{"compound": "tungsten semicarbide (W₂C)", "space_group": "P3̄1m", "system": "Zr diffusing by the vacancy mechanism, on the W sublattice, in a pair with one W vacancy", "method": "DFT (r2SCAN)", "remark": "this method missed its lab check", "activation energy of diffusion at a fixed vacancy concentration [eV]": 3.02}